Computed values

- Co3CeB2 (P6/mmm), neutral Co monovacancy, 36-atom cell: DFT (PBEsol) average outward relaxation of the first-neighbor shell around the defect 0.019 angstrom, largest host-atom relaxation distance 0.094 angstrom
- Cd2SeTe (Pmn21), (100) surface, 8.9 Å film: BLYP valence band maximum below the vacuum level 5.23 eV
- BiLi2RbCl6 (R-3), (11-20) surface, 9.9 Å film: DFT-LDA (remark: doubtful: it includes the strain energy of another functional's geometry) surface formation energy 0.24 J/m2
- TiMo8 (C2/m), (100) surface, 12.0 Å film: SG4 computed bandgap 0.00 eV
- Mo4ZrHf3Si4 (Pm): HSE06 hybrid DFT (remark: doubtful: it includes the strain energy of another functional's geometry) enthalpy of formation -0.78 eV/atom
- Pd10Au2In3Bi (Pmmm): DFT (PBEsol) (remark: doubtful) average DOS within approximately ±0.4 eV of the Fermi level 0.338 states/eV per atom
- Mn3CrS6 (R-3), Mn-site Pb (site 2 of 2), 1 in 9: r²SCAN+rVV10 (remark: doubtful: it includes the strain energy of another functional's geometry) substitution energy 2.36 eV
- Zn3La2Mg3 (R3m), (11-20) surface, 5.0 Å film: HSE06 hybrid DFT (remark: doubtful: it includes the strain energy of another functional's geometry) surface formation energy 0.92 J/m2
- Pb2SeTe (Pmmn), (100) surface, 13.3 Å film: HSE06 hybrid DFT valence band maximum below the vacuum level 4.87 eV
- Nb3K2RbO9 (P3m1): DFT-LDA reciprocal of the direction-averaged inverse hole effective mass 1.674 m_e
- Nb2V2C3Si (P3m1), vanadium-site Ta (site 3 of 4), 25% Ta: DFT (PBEsol) average DOS within approximately ±0.4 eV of the Fermi level 0.496 states/eV per atom
- In9Rh2 (P21/c), (001) surface, 4.8 Å film: PET-OMAD-S (machine-learned potential) surface formation energy 0.93 J/m2
- Au2ScMg (Fm-3m), neutral Mg-on-Au antisite defect, 64-atom cell, from the pure elements: GAM (remark: doubtful) E_f 0.85 eV
- Ni5Mo (Cmmm), (100) surface, 3.6 Å film: vdW-DF-C09 average DOS within approximately ±0.2 eV of the Fermi level 1.519 states/eV per atom
- Ag2BaGeS4 (I222), neutral Ag-on-Ba antisite defect, 32-atom cell: r2SCAN meta-GGA computed widest band gap in the vicinity of the Fermi level 1.117 eV, computed gap between the highest occupied and lowest unoccupied levels 0.000 eV; vs lab value: undoped Ag2BaGeS4 (tetragonal, I-42m): band gap 2.02 eV
- Al2Ag5 (R-3m): MACE-MPA-0 (machine-learned potential) second-order elastic constant C44 23.18 GPa, ν_VRH 0.353, v_L (polycrystal) 3.697 km s⁻¹, transverse acoustic velocity v_T in polycrystalline form 1.762 km s⁻¹, Debye temperature from elastic constants 228.2 K
- Ga4CoRh3 (P4/mmm), (110) surface, 6.3 Å film: r2SCAN meta-GGA surface formation energy 1.49 J/m2
- GaB4As5 (Imm2), (100) surface, 6.9 Å film: WC computed bandgap 0.73 eV
- half-Heusler PtTiGe (F-43m), Ti-site Y, 1 in 8: HSE06 hybrid DFT (remark: doubtful) total spin moment m_s of the cell 0.250 Bohr magnetons, maximum local spin moment 0.029 Bohr magnetons
- γ-Nb4N3: optB86b-vdW average DOS within approximately ±0.4 eV of the Fermi level 0.409 states/eV per atom
- Zn2Cu4Y (I4/mmm), (100) surface, 15.9 Å film: N12 (remark: doubtful: it includes the strain energy of another functional's geometry) surface formation energy 1.51 J/m2
- TiHfSe3Te (Pm), neutral Se monovacancy (site 2 of 3), 24-atom cell, from the pure elements: PET-OMAD-S (machine-learned potential) (remark: doubtful: it includes the strain energy of another functional's geometry) E_f 2.38 eV
- Nb5VMo6Si4 (C2): PET-MAD-S 1.6 (machine-learned potential) V/N 15.2 Å³ per atom
- In7AuSr2 (P4mm): r²SCAN+rVV10 average DOS within approximately ±0.4 eV of the Fermi level 0.282 states/eV per atom
- OsO2Cl2 (I4/mmm): HSE06+D3(BJ) computed bandgap 0.00 eV
- FeWBaP2 (I-4m2), (100) surface, 5.8 Å film: r2SCAN meta-GGA average DOS within approximately ±0.2 eV of the Fermi level 0.456 states/eV per atom, DOS spin polarization near E_F -0.41 %, maximum local spin moment 2.634 Bohr magnetons
- PbSn3La4O4 (I4mm): r2SCAN meta-GGA mixing energy relative to LaSnO and LaPbO in the P4/nmm structure 1.793 meV atom⁻¹
- Zr3O2 (R-3c), (10-11) surface, 13.8 Å film: r²SCAN+D3(BJ) workfunction 2.92 eV
- AlCu3Ti4 (P4mm), Ti-site Nb (site 2 of 4), 1 in 16: PET-MAD-S 1.6 (machine-learned potential) substitution energy 0.29 eV
- CoRuCaSi2 (I-4m2), (100) surface, 12.0 Å film: PET-OMat-S (machine-learned potential) surface formation energy 1.83 J/m2
- MoTa (Pmmm), (110) surface, 11.7 Å film: r²SCAN+SOC workfunction 4.02 eV
- SnPbSSe (Cm), S-site Br (site 1 of 2), 1 in 9: HSE06 hybrid DFT (remark: doubtful) substitution energy 0.25 eV